Simulation summary

We ran r2SCAN+rVV10 on the etch step (*NH)SiF3 + HCl(g) → *NH2 + SiClF3(g) (HCl breaking the last Si-N back bond) on α-cristobalite SiO₂(101) surface with 4.9 single silanols/nm² (1.63 nm² cell) (remark: not checked against measurements; the reference surface relaxed to a lower form) and found that its adsorption energy before reaction (negative if bound) is -0.44 eV, its reaction energy (from the separated reactants to the separated products) is 0.01 eV, its reaction energy (from the separated reactants to the adsorbed products, before desorption) is -0.29 eV and its desorption energy of the gaseous product is 0.30 eV.